Calculated properties

According to B3LYP-D4/C-PCM with 12 explicit outer waters, the uncharged aqueous species [Ba(NO3)(OH)(H2O)7] (roughly tricapped trigonal prismatic, singlet, ligand bound by 1 O; ligand, in any protonation state: nitrate) has an average Ba–O bond distance to the ligand of 2.802 Å, a mean bond length ⟨Ba–Ow⟩ of 2.864 Å, a d_avg(Ba–OH) of 3.386 Å, a number of H-bonds donated by the solute to the outer waters of 8 and a number of hydrogen bonds donated to the solute by outer-shell water molecules of 7.